DFT results

| formula | space group | case | functional | remark | lowest eigenvalue of the elastic dipole tensor in charge state 0 (positive for lattice expansion) [eV] | P$_2$ (q = 0), elastic dipole tensor eigenvalue with P$_1$ ≤ P$_2$ ≤ P$_3$ (positive for expansion) [eV] | largest principal value of the elastic dipole tensor in charge state 0 (positive for lattice expansion) [eV] |
|---|---|---|---|---|---|---|---|
| 4H-SiC | - | carbon–carbon defect pair (C$_{\mathrm{i}}$–C$_{\mathrm{Si}}$), in its lowest form at each charge | DD-r²SCAN | the spin is unsure; not checked against measurements | -11.2 | -4.6 | 22.0 |
| diamond-cubic Ge | Fd-3m | vacancy of Ge next to interstitial H, in its lowest form at each charge | DD-r²SCAN | - | -12.9 | -2.8 | 3.5 |